| Compound | Case | Theory | Remark | Quadrupole coupling C_Q of ⁶⁷Zn [MHz] | Field-gradient asymmetry η |
|---|---|---|---|---|---|
| InGaZnO4 in a low-density amorphous state at 4.75 g/cm³ | Zn atom (bonded to 4 O at 1.89 to 2.19 Å), quenched structure 3, no defects | DFT-r2SCAN | such values missed their lab check; a learned potential made the glass | 38.2 | 0.35 |